gas-phase reaction Sc(Me-amd)3 → Sc(Me-amd)2(CH3) + CH3NCNCH3, Me-amd: N,N'-dimethylacetamidinate by ωB97M-V//PBE0-D3(BJ) (remark: not checked against measurements) → ΔHr(T = 298 K) 277.3 kJ mol⁻¹
bixbyite diindium trioxide, manganese substituting for indium, charge 0, spin 2, on the In site with 6 O at a mean 2.19 Å, about C2 symmetry, nucleus: In with 6 O at 2.13 to 2.28 Å, 3.77 Å from the atom with the most spin, mean of 2 alike by r2SCAN on HSE06 geometries (remark: the isotropic part lacks core polarization) → isotropic part of the ¹¹⁵In hyperfine interaction 12.8 MHz, ¹¹⁵In dipolar hyperfine coupling T (A∥ = A_iso + 2T) 0.65 MHz
polar orthorhombic Hf0.5Zr0.5O2 (space group 29) with cation-site Yb at 12.5% and compensating O vacancies on 3.12% of the O sublattice, zero external stress, random alloy modelled by one Hf14Zr14Yb4O62 SQS by HSE06 (remark: not checked against measurements) → Hill bulk modulus, BH 202 GPa, shear modulus G (VRH) 91 GPa
gas-phase reaction Ti(NMe2)3(NiPr2) → Ti(NMe2)3 + NiPr2 by a collision-limit estimate on PBE0-D3(BJ) (remark: not checked against measurements) → common logarithm of an upper bound on the high-pressure-limit rate constant in s⁻¹ at 200 °C -13.7, common logarithm of an upper bound on the high-pressure-limit rate constant in s⁻¹ at 300 °C -7.7, common logarithm of an upper bound on the high-pressure-limit rate constant in s⁻¹ at 400 °C -3.6